Calculated properties

LAK on r2SCAN geometries predicts that a Ga atom (bonded to 4 O at 1.80 to 1.88 Å) (the highest in coupling of 3 such) in amorphous InGaZnO4 (defect-free, quenched sample 3) (remark: such values missed their lab check; a learned potential made the glass) has a ⁷¹Ga C_Q of 20.7 MHz.